diamond-cubic Ge [Fd-3m], vacancy of Ge next to interstitial O, at the measured lattice, charge -1, spin 1/2, about Cs symmetry, nucleus: Ge with 4 Ge at 2.47 to 2.55 Å, 2.55 Å from the atom with the most spin | DD-PBE0 on HSE06 geometries (remark: probably depends on the cell's size; sensitive to the k-mesh; the isotropic part lacks core polarization) | isotropic component of the germanium-73 hyperfine tensor: -28.2 MHz | ⁷³Ge dipolar hyperfine constant T (A∥ = a_iso + 2T): -1.57 MHz
zinc-blende SiGe, germanium monovacancy (V(Ge)), an ordered alloy, charge -3, spin 1/2, about C2v symmetry, nucleus: Ge with 4 Si at 2.40 to 2.47 Å, 2.47 Å from the atom with the most spin, mean of 4 alike | HSE06 (remark: a lower, rearranged state exists; the state is in doubt; the isotropic part lacks core polarization) | isotropic component of the germanium-73 hyperfine tensor: -2.29 MHz | ⁷³Ge dipolar hyperfine constant T (A∥ = a_iso + 2T): -0.34 MHz
rutile germanium dioxide [P42/mnm, No. 136], vacancy-vacancy pair (V(Ge)–V(O)), charge -1, spin 1/2, about Cs symmetry, nucleus: Ge with 6 O at 1.74 to 1.96 Å, 1.91 Å from the atom with the most spin | DD-PBE0 on HSE06 geometries (remark: the isotropic part lacks core polarization) | isotropic component of the germanium-73 hyperfine tensor: 10.2 MHz | ⁷³Ge dipolar hyperfine constant T (A∥ = a_iso + 2T): 0.34 MHz
low quartz (silica), aluminum-germanium pair (Al(Si)–Ge(Si)), charge 0, spin 1/2, about C1 symmetry, nucleus: Ge with 4 O at 1.71 to 1.80 Å, part of the defect, 1.8 Å from the atom with the most spin | r2SCAN on HSE06 geometries (remark: HSE06, which gave the structure, may spread the hole too far; the isotropic part lacks core polarization) | isotropic component of the germanium-73 hyperfine tensor: 14.6 MHz | ⁷³Ge dipolar hyperfine constant T (A∥ = a_iso + 2T): 0.30 MHz